When atomic N on Ru (0001) pre-dosed with MeCp at 1.9 nm⁻² (1.59 nm² surface supercell) is calculated with rev-vdW-DF2, the shortest N–Ru bond length between adsorbate and surface is 1.91 Å.